alpha-quartz SiO2 (P3221), B on Si's site next to interstitial Cu, charge -1, spin 1/2, about C2 symmetry, nucleus: O with 2 Si at 1.59 to 1.65 Å, 3.57 Å from the atom with the most spin, mean of 2 alike by HSE06 hybrid DFT (remark: this charge is never the stable one) → isotropic ¹⁷O hyperfine coupling a -10.8 MHz, axial ¹⁷O hyperfine coupling b (A∥ = a + 2b) -1.82 MHz, quadrupole coupling eQVzz/h of ¹⁷O -5.48 MHz, field-gradient asymmetry η 0.41, net spin on the atom (in its Voronoi cell) 0.012 electrons, net s spin on the atom (in its PAW sphere) 0.001 electrons